{"formula": "interface between a-Al0.9Nb0.1O1.6 and 4H-SiC", "xc": "r²SCAN with hybrid band edges", "remark": "a learned potential made the glass", "hole injection barrier [eV]": 3.06}
{"formula": "Tc/a-Al2O3", "xc": "r²SCAN with HSE06 band edges", "remark": "a learned potential made the glass; doubtful", "Schottky barrier height for holes [eV]": 4.20}